Computed values

Calculations on Cl8Li2SrTh in P2/m, no. 10 with r2SCAN + spin-orbit coupling yield a hole-band spin splitting of 0.00 meV, an α (VB spin splitting) of 0.00 eV Å, a spin-orbit-induced spin splitting in the conduction band of 0.00 meV and a conduction band spin splitting parameter αc of 0.00 eV Å.
Calculations on C14H16N2O4 in Pc, no. 7 with r2SCAN + spin-orbit coupling yield a hole-band spin splitting of 0.00 meV and a spin-orbit-induced spin splitting in the conduction band of 0.00 meV.